r2SCAN molecular dynamics run on (100)-oriented silicon with 13.5 × 10¹⁴ fluorine atoms/cm² added to its bare p(2×2) asymmetric-dimer surface, one impact of a neutral 15 eV Ar atom, target at 0 K, bombarded at normal incidence, line of incidence 0.72 Å from F (1.0 Å above the surface) and 1.81 Å from Si (0.2 Å deep), depth zero at the highest host atom, negative on the vacuum side (remark: one trajectory, not a mean) finished: distance from the projectile to the nearest atom at 1.3 fs = 3.27 Å, distance from the projectile to the nearest atom at 8.9 fs = 2.64 Å, distance from the projectile to the nearest atom at 16.7 fs = 2.05 Å, distance from the projectile to the nearest atom at 25.5 fs = 1.71 Å, distance from the projectile to the nearest atom at 39.7 fs = 2.10 Å, distance from the projectile to the nearest atom at 55.8 fs = 2.30 Å
r2SCAN molecular dynamics run on α-quartz SiO₂(0001) with 9.7 geminal silanol groups/nm², dosed with 2.8 HCl/nm², one impact of a neutral 25 eV Ar atom, along the surface normal, aiming point 0.1 Å from the uppermost Si atom, trajectory missing H 1.2 Å above the top by 1.83 Å and H 0.7 Å above the top by 1.46 Å, 0 K slab, depth d > 0 below the host's highest atom, d < 0 above it (remark: one trajectory, not a mean) finished: distance from the projectile to the nearest atom at 1.2 fs = 3.69 Å, distance from the projectile to the nearest atom at 7.1 fs = 3.25 Å, distance from the projectile to the nearest atom at 13 fs = 2.88 Å, distance from the projectile to the nearest atom at 19 fs = 2.60 Å, distance from the projectile to the nearest atom at 25 fs = 2.24 Å, distance from the projectile to the nearest atom at 31.1 fs = 1.94 Å
r2SCAN molecular dynamics run on hydroxylated m-HfO₂ (1̄11) bearing 2.3 on-top and 2.3 bridge-bonded OH/nm², after replacement of OH by Cl at 4.6/nm², one impact of a neutral 25 eV Ar atom, normal incidence, aimed 0.1 Å from the highest Hf atom, on a line passing 1.97 Å from an Cl 1.2 Å above the top and 0.10 Å from an Hf 0.3 Å below the top, slab at 0 K, depths below the host's highest atom, negative above it (remark: one trajectory, not a mean) finished: distance from the projectile to the nearest atom at 36.3 fs = 1.68 Å, distance from the projectile to the nearest atom at 47.8 fs = 2.53 Å, distance from the projectile to the nearest atom at 57 fs = 2.92 Å, distance from the projectile to the nearest atom at 66 fs = 3.37 Å, distance from the projectile to the nearest atom at 75.1 fs = 3.89 Å
r2SCAN molecular dynamics run on monolayer of WSe2, one impact of a neutral 25 eV Ar atom, incident along the normal, on a line that passes 1.12 Å from Se at the top and 1.16 Å from W 1.7 Å below the top, slab at 0 K, depths below the host's highest atom, negative above it (remark: one trajectory, not a mean) finished: distance from the projectile to the nearest atom at 1.2 fs = 3.84 Å, distance from the projectile to the nearest atom at 7.1 fs = 3.22 Å, distance from the projectile to the nearest atom at 13 fs = 2.63 Å, distance from the projectile to the nearest atom at 19.2 fs = 2.08 Å, distance from the projectile to the nearest atom at 26.4 fs = 1.74 Å, distance from the projectile to the nearest atom at 39.6 fs = 1.84 Å